First-principles data

formula	symmetry	functional	remark	ΔH_mix relative to BN (P63/mmc) and BP (P63/mmc) [meV per atom]
B3PN2	Cmcm	RPA@r²SCAN	doubtful: the cell and its end members may not have kept one structure	273.5